hexagonal Ti3AlC2 [#194], chlorine at the carbon position (ClC), 1/16 substitution by vdW-DF3-opt1 -> average DOS within approximately ±0.4 eV of the Fermi level 0.381 states/eV per atom
tetragonal Sc2TiZnN [#123], neutral native nitrogen interstitial (N_i), 30-atom simulation cell by r²SCAN+rVV10 -> average DOS within approximately ±0.4 eV of the Fermi level 0.456 states/eV per atom